formula; space group; case; method; remark; result
initially clean Ir(111) after adsorption of 5.2 Br atoms per nm²; -; 0.76 nm² cell; r2SCAN+rVV10; this method missed its lab check on level shifts; "work function 4.54 eV; modification-induced work function change, ΔΦ -1.11 eV"
cyclopentadienyl adsorbates on platinum (111); -; 1.29 nm² cell; rev-vdW-DF2; "at best metastable in rev-vdW-DF2; a forced packing, past saturation"; "work function at a coverage of 3.9 per nm² 3.90 eV; Bader net charge per adsorbed species (mean) at 3.9/nm² -0.09 e"
cobalt disilicide; Fm-3m; free-standing 1.24 nm thick (100) film, 9 atomic layers, both faces Si-terminated, with 7.1 F atoms/nm² adsorbed in an ordered layer on the top face; r²SCAN; this method missed its lab check on elements' work functions; (Φ_top + Φ_bottom)/2 5.42 eV
adlayer of PF3 on the Si termination of NiSi2(111); -; 1.15 nm² cell; rev-vdW-DF2; at best metastable in rev-vdW-DF2; "work function at a coverage of 0.9 per nm² 4.49 eV; Bader net charge per adsorbed species (mean) at 0.9/nm² -0.12 e"
an adlayer of atomic O on Si/Ti-terminated C54-TiSi2(131) (axes a < b < c); -; 1.11 nm² cell; rev-vdW-DF2; "the surface itself rearranges; at best metastable in rev-vdW-DF2; may be far too high, as forms that rebuild the surface were set aside"; "work function at a coverage of 16.3 per nm² 4.98 eV; Bader net charge per adsorbed species (mean) at 16.3/nm² -1.51 e"
nickel monoaluminide; Pm-3m; free-standing 0.61 nm thick (110) film, 3 atomic layers; r²SCAN; this method missed its lab check on elements' work functions; work function 4.80 eV
bare W(110); -; full inhibitor layer of p-toluidine (bound by toluidine → C7H8N* + ½ H2), 1.48 nm² cell, 2.0 molecules per nm²; r2SCAN+rVV10; -; work function 2.56 eV
ruthenium metal; P63/mmc; free-standing 0.7 nm thick (10-10) film, 6 atomic layers, both faces Ru-terminated and cut 0.78 Å above the next layer, with 8.7 H atoms/nm² adsorbed in an ordered layer on the top face; RPBE on rescaled r2SCAN geometries; this method missed its lab check on elements' work functions; (Φ_top + Φ_bottom)/2 4.98 eV
Pd grown pseudomorphically on Rh(110); -; 1 monolayer; r2SCAN+rVV10; the slab's magnetism may be an artefact; "work function 4.75 eV; shortest interfacial bond length to substrate Rh 2.68 angstrom; net atomic charge from Bader analysis, per first-layer atom -0.08 e; absolute Hirshfeld spin moment per atom of the top layer 0.06 Bohr magnetons; top-layer d-band center, εd − EF -2.14 eV"
metallic rhodium; Fm-3m; free-standing 1.75 nm thick (110) film, 13 atomic layers; RPBE on rescaled r2SCAN geometries; this method missed its lab check on elements' work functions; work function 4.48 eV
clean Cu(100) slab; -; 1.01 nm² cell; r2SCAN+rVV10; -; work function 4.59 eV
adlayer of MoCp on Si-terminated tetragonal MoSi2(112); -; 1.24 nm² cell; rev-vdW-DF2; -; "work function at a coverage of 3.2 per nm² 3.74 eV; Bader net charge per adsorbed species (mean) at 3.2/nm² 0.12 e; work function at a coverage of 4.0 per nm² 4.02 eV; Bader net charge per adsorbed species (mean) at 4.0/nm² 0.07 e"